Calculated properties

Crystal  Case  Method  Remark  Arrhenius activation energy of the gaseous product's desorption step, 250 °C [eV]  log10 of the desorption rate constant of the gaseous product in s⁻¹ at 250 °C
amorphous HfO2 with 6.7 OH per 100 Å² of surface  reaction [C6H6N]* + Hf(OiPr)4 → OiPr* + [C6H6N]Hf(OiPr)3 (Hf(OiPr)4 = tetraisopropoxohafnium) at a full inhibitor layer of aniline (bound by aniline + OH* → C6H6N* + H2O; 4.2 per nm²), lateral cell area 1.19 nm², under 10 Pa of gas  transition-state theory on ωB97M-V//r²SCAN+rVV10  not checked against measurements; one patch of a glass that a learned potential made; the separated products may be too high; with estimated vibrations  1.24  8.4